Calculated properties

## monoclinic YSeO3F in P2_1/m
HSE06 results
average of the 7 shortest interatomic distances from the Y site: 2.294 Å